Simulation summary

With PBEsol, we obtain for interstitial H in cubic BAs [F-43m] (charge -1) (remark: from a small supercell, whose images affect the defect strongly) a distance between H and its nearest B neighbour of 1.24 Å, a spring constant for stretching between hydrogen and the closest boron atom of 13.1 eV/Å², a d(H–B) for the 2nd–4th nearest B atoms of 2.19 Å, a H–B stretching force constant for the 2nd to 4th nearest B atoms of 0.1 eV/Å², a d(H–As) for the 3 closest As atoms of 2.33 Å and a harmonic hydrogen–arsenic stretch constant for the 3 closest arsenic atoms of 2.0 eV/Å².
With r2SCAN, we obtain for H replacing N in c-BN (charge state +1, 1 unpaired electron) a distance between H and its nearest B neighbour of 1.22 Å, a spring constant for stretching between hydrogen and the closest boron atom of 12.1 eV/Å², a H–B distance (2nd to 3rd nearest B atoms) of 1.97 Å, a bond-stretching force constant between hydrogen and each of its 2nd to 3rd closest boron atoms of -0.4 eV/Å², a 4th shortest H–B interatomic distance of 1.98 Å and a spring constant along the line from hydrogen to the 4th closest boron atom of -0.3 eV/Å².